When an O vacancy (charge +1; the missing O was bonded to 2 In and 1 Zn; nearest metals Zn at 1.9 Å, In at 2.3 Å, In at 2.5 Å, Ga at 3.1 Å and Ga at 3.8 Å) in amorphous InGaZnO₄ with a low mass density of 5.24 g cm⁻³ is calculated with HSE06 on r²SCAN geometries (remark: not checked against measurements; a learned potential made the glass; this form is never the stable one in HSE06), the standard deviation σ of the entire In, Ga and H hyperfine pattern in ESR is 48.1 mT, the root-mean-square width of the entire electron spin resonance spectrum arising from indium, gallium and hydrogen hyperfine interactions (neglecting the nucleus that broadens it most) is 21.7 mT and the spin delocalization (participation ratio, fraction of the ~170-atom cell) is 0.034.